formula  case  theory  remark  NQCC C_Q for ¹⁷O [MHz]
a-InGaZnO₄ (cooling rate 270 K/ps)  O atom (bonded to 1 Ga and 3 Zn at 1.97 to 2.03 Å), defect-free, quenched sample 3  r²SCAN with semicore states  such values missed their lab check; a learned potential made the glass  -3.00